DFT results

formula  case  theory  remark  shortest Cu–Al bond length between adsorbate and surface [angstrom]  shortest Cl–Al bond length between adsorbate and surface [angstrom]  d_Cu–Cl of the adsorbed species [angstrom]
CuCl adsorbed on Al-terminated θ-CuAl2(001) precovered with 2.7 Al per nm²  1.46 nm² cell  rev-vdW-DF2  the surface itself rearranges; an adsorbed state may be short-lived  2.44  2.23  2.44